Simulation summary

formula	space group	system	theory	remark	result
interstitial H atom near the interface of a Si2N2O layer on Si(001)	-	0.4 Å from interface 2 in a-Si2N2O, bonded to 1 N for q = +1 and to 1 N for q = -1	r2SCAN	one site in one model; the H stays a proton, with its electrons on the stack's own atoms; the same calculation in HSE06 missed its lab check	effective Hubbard correlation energy U of the defect at charge 0 -0.76 eV
alpha-quartz SiO2	P3221	Te on O's site, charge +1, spin 1/2, about C1 symmetry, nucleus: Si with 3 O at 1.59 to 1.60 Å and 1 Te at 2.47 Å, 2.47 Å from the atom with the most spin, mean of 2 alike	r2SCAN on HSE06 geometries	-	Voronoi spin population of the atom 0.000 electrons
phosphorus replacing a dangling-bond silicon atom back-bonded to three silicon atoms close to the Si(001)–HfSiO4 interface	-	at a depth of 0.7 Å in Si, measured from interface 1 between its upper (001) face and HfSiO4	HISS	one site in one model; not checked against measurements	passivation reaction energy (negative if exothermic) exchanging atoms with black P and Si (Fermi level at mid-gap of Si) -1.46 eV
β-Si3N4(0001) (6.0 OH/nm², 6.0 NH/nm²)	-	N atom (in C8H25N4Ti; bonded to H, 2 C and Ti; donating an H bond to O) of reacted Ti(NMe2)4 (turned into C8H25N4Ti (with H from the slab, on O)), coverage = 0.67/nm2	r2SCAN on r2SCAN+rVV10 geometries	the surface is metastable, as it has a lower form; other products may be lower	atoms-in-molecules (AIM) charge on N in the ground state -1.20 e; Bader charge of N with the core hole (hole charge included) -1.20 e; increase in the adsorbate's Bader electron population with the core hole (an overestimate of the charge transfer) 0.08
ligand exchange between Ga(C2H5)3 and SiH3N(CH3)2 to give Ga(N(CH3)2)(C2H5)2 and SiH3CH2CH3 in the gas phase	-	-	ωB97X-D3(BJ)	-	entropy change from separated reactants to the transition state on the singlet potential energy surface at 298 K and 1 bar -223.6 J/(mol K); change in zero-point energy on going from the free reactants to the singlet transition state 12.9 kJ mol⁻¹
baddeleyite-type hafnium dioxide	-	pair made of Mg on the Hf site and Ta on the Hf site (Mg_{Hf}–Ta_{Hf}), lowest-energy structure taken separately for each charge	r2SCAN	the pair may not be bound; the supercell may bias an open shell's anisotropy; not checked against measurements	change in formation energy per unit tensile biaxial strain in the (001) plane for charge state -3 with the Fermi level at the valence band maximum -77 meV/%; strain coefficient of the formation energy for uniaxial stress along [100], tension positive, charge state q = -3, EF = VBM -147 meV/%
ScF3(100) at its fivefold site	-	reaction Sc(NH2)2* + F* → Sc vacancy + ScF(NH2)2(g) at a top Sc atom (originally bonded to 5 F), 1.62 nm² supercell	r2SCAN+rVV10	not checked against measurements; includes a rearrangement of the surface; the vacancy's form may be peculiar to r2SCAN+rVV10	desorption energy (E_des) of the etch product 5.83 eV
H2F3⁻ attack on a Si(CH3)3-NHSiH3 cluster representing SiCN with Si–N bond rupture in aqueous medium	-	3 more waters included explicitly, 1 mol dm⁻³ etchant, proceeds directly with no adduct	LC-ωPBE-D3(BJ)/SMD//B3LYP-D4	this method missed its lab check; ωB97M-V's Si-N barriers are far below those from measured etch rates	maximum Gibbs energy rise from the reactants or any minimum to a later transition state at 25 °C 54.7 kJ mol⁻¹; common logarithm of the transition-state theory (TST) rate per bond per second in 1 molar etchant at 25 °C 3.2
amorphous oxide with a metal composition of In:Ga:Zn = 2:3:1	-	O atom (bonded to 1 In and 2 Ga; 2.30 Å from the defect) at interstitial H (charge +1; as a hydroxyl; nearest metals Ga at 2.3 Å, Ga at 2.6 Å, In at 2.6 Å, In at 3.0 Å and Ga at 3.0 Å)	HSE06 on r2SCAN geometries	such values missed their lab check; a learned potential made the glass	NQCC C_Q for ¹⁷O 6.00 MHz
isolated (0001)-oriented La2O3 film with 4 cation layers, taken from the hexagonal P-3m1 structure	-	indexed on a 3.9 × 3.9 × 6.1 Å cell, 2×2 supercell, 1 × (3 O replaced by 2 N) on each face per 53 Å² cell	r2SCAN+rVV10	not checked against measurements	σ_surf along the 7.86 Å cell vector (tension-positive convention) 1.94 N/m; surface stress component perpendicular to the 7.86 Å axis (positive in tension) 2.08 N/m; abs. shear surface stress (along the 7.86 Å cell axis) 0.13 N/m
amorphous HfO2 on amorphous InGa3Zn2O8	-	In atom (bonded to 6 O at 2.05 to 2.35 Å; 3.6 Å from the defect's centre; 2.4 Å into the amorphous InGa3Zn2O8 from the interface) at an O vacancy with added 2 H (charge +4; 1.0 Å into the amorphous HfO2 from the interface) in a stack	PBEsol ΔSCF on HSE06 geometries	atoms' shifts narrowly missed their lab check; one small model of the interface; includes a wider rearrangement of the stack; the passivant doesn't stay bonded at the defect	ΔBE(In 3d) vs. the interior mean of defect-free amorphous InGa3Zn2O8 0.47 eV; In 3d initial-state shift with respect to the average binding energy in the interior of the amorphous InGa3Zn2O8 without the defect 0.51 eV; final-state contribution to the In 3d core-level shift relative to the mean line inside defect-free amorphous InGa3Zn2O8 -0.04 eV
Ga on Ni's site in amorphous Ni60Nb40	-	mean over sites	RPBE on r2SCAN geometries	not checked against measurements; a learned potential made the glass; only 2 sites gave a value; sites were chosen for an easy hop of the host's atom	Eb(solute–V_Ni), neighbouring pair, positive for attraction 0.14 eV; migration barrier into a neighboring Ni vacancy 0.06 eV
interstitial H near the HfO2/GaN(0001) interface	-	1.0 Å inside the amorphous HfO2 from interface 1, where it meets the Ga face (0001) of GaN, charge +1 geometry bonded to 1 O, charge -1 geometry bonded to 2 Hf	r2SCAN	one site in one model; not converged with the cell's size; the same calculation in HSE06 missed its lab check	energy of the +1/-1 transition level relative to the valence-band edge of GaN 1.98 eV
4H-carborundum	-	pair made of S on the C site and Ti on the Si site (S_{C}–Ti_{Si}), 4H polytype, charge +1, spin 1/2, on the quasi-cubic site of C and the quasi-cubic site of Si, about Cs symmetry, nucleus: C with 4 Si at 1.87 to 1.89 Å, 4.05 Å from the atom with the most spin, mean of 2 alike	DD-PBE0 on HSE06 geometries	not fully relaxed	carbon-13 contact hyperfine coupling 14.7 MHz; anisotropic ¹³C HFC A_aniso (A∥ = A_iso + 2A_aniso) 0.99 MHz; Voronoi spin population of the atom 0.010 electrons
wurtzite gallium(III) nitride	-	pair made of B on the Ga site and Fe on the Ga site (B_{Ga}–Fe_{Ga}), M_tot = 4 μ_B at q = +1, M_tot = 5 μ_B at q = 0	DD-r2SCAN	may be a broken-symmetry spin state; from an extrapolated curve; such values missed their lab check	Franck–Condon energy EFC in final charge state +1, from the ground-state geometry of initial charge state 0 1.01 eV; S (q = +1, from the q = 0 geometry) 25
wurtzite (B4) ZnO with a bare (10-10) surface	-	C atom (in C6H18N3Sn; bonded to 3 H and N; one of 6 alike) of the adsorbed product of the step Sn(NMe2)4 → Sn(NMe2)3* + NMe2*, coverage = 0.75/nm2	r2SCAN ΔSCF on r2SCAN+rVV10 geometries	not checked against measurements; the product may have lower forms	C 1s binding energy shift with respect to C bound to 3 H and one N in gas-phase TDMASn 0.36 eV; initial-state C 1s CLS (ref.: C bonded to 3 H and N in gas-phase Sn(NMe2)4) 1.33 eV; ΔEFS, final-state part of the C 1s CLS referenced to C bound to 3 H and N in gaseous Sn(N(CH3)2)4 -0.97 eV
cubic ruthenium metal (Ru)	Fm-3m, cubic	relaxed (111)[11-2] shear, constant hydrostatic P = 8 GPa, stress and strain measured from the pressurized state	r2SCAN	past the first instability in r2SCAN	strain enthalpy at 10.5% shear strain 72.7 meV/atom; strain enthalpy at 14% shear strain 128.1 meV/atom; strain enthalpy at 17.5% shear strain 194.6 meV/atom; strain enthalpy at 21% shear strain 267.8 meV/atom; strain enthalpy at 24.5% shear strain 341.6 meV/atom
fluorinated rutile SnO2 (110) facet with 9.3 × 10¹⁴ F atoms/cm²	-	reaction Sn(NH3)* + NH3(g) → Sn(NH3)2* at a top Sn atom (originally bonded to 5 O and 1 F), 1.29 nm² supercell	r2SCAN+rVV10	not checked against measurements; a state may be metastable; sensitive to the slab's thickness	ligand uptake energy (negative = exothermic) 0.46 eV
a-In-Ga-O (cation ratio In:Ga = 1:5)	-	O atom (bonded to 1 In and 2 Ga at 1.83 to 2.43 Å), non-defective cell, melt-quench realization 6	r2SCAN with semicore states	such values missed their lab check; a learned potential made the glass	NQCC C_Q for ¹⁷O 4.49 MHz
the aqueous cleavage of the Si-O bond of Si(OH)3-OGe(OH)3 (a cluster model of SiGe's oxide) by HF2⁻ with NH4⁺	-	3 further explicit waters, etchant at 1 mol/L, its parts already together, associative path	r2SCAN-D4/SMD//B3LYP-D4	this method missed its lab check; the change with temperature is unreliable	log10(k_Eyring/s⁻¹) per bond at 80 °C with 1 mol/L pre-associated etchant 5.6
Mo2C	Pbcn	V migration by the vacancy mechanism, on Mo's site, paired with a vacancy of Mo, axes a < c < b	RPBE on r2SCAN geometries	not checked against measurements; a structure wasn't relaxed in its final electronic state	impurity–vacancy binding energy (positive if attractive) -0.01 eV
amorphous Ga2O3 with one added Rh atom	-	charge state +3, EF at midgap, averaged over the lowest-energy site of each cell	HSE06 on r2SCAN geometries	not checked against measurements; a learned potential made the glass	E_sol (ref. free Rh atom) -4.50 eV
Si2CN4	Aea2	K on Si's site, with the pure elements as reservoirs	HSE06	not checked against measurements	midgap formation energy 6.53 eV; lowest-formation-energy charge state at midgap -3 e; ΔEf(q = +3) with the Fermi energy at the VBM 4.39 eV; ΔEf(q = +1) with the Fermi energy at the VBM 6.98 eV; ΔEf(q = -1) with the Fermi energy at the VBM 10.51 eV; ΔEf(q = -2) with the Fermi energy at the VBM 12.47 eV
amorphous InGaZnO4 with 6.9 OH per nm²	-	band of the O-H stretch of weakly hydrogen-bonded OH bonded to two Zn (one mode per cell) at the reacting site after the step O-H* + TiCl4 → O-TiCl3* + HCl, 1.2 nm² cell	rev-vdW-DF2	such values missed their lab check in r2SCAN+rVV10; one small patch, and a learned potential made the glass; the product may have lower forms	harmonic frequency ω 3634 cm^-1